formula, case, theory, result
second transition state in the aqueous cleavage of the Ge-O bond of Ge(OH)3-OSiH3 (a cluster model of SiGe's oxide) by water, "3 further explicit waters, in pure water, associative path; at this point: 2 H transfers", B3LYP-D4/C-PCM, Ge-O distance (bond to the leaving group) 1.878 Å; magnitude of the imaginary frequency 612 cm-1
the first intermediate in the aqueous cleavage of the Ge-O bond of Ge(OH)3-OH by HCl, "3 further explicit waters, etchant at 1 mol/L, its parts already together, associative path; at this point: adduct", B3LYP-D4/C-PCM, Ge-O distance (bond to the leaving group) 1.805 Å; Ge-Cl distance (new bond) 2.492 Å; angle between the new bond and the bond to the leaving group 87 degrees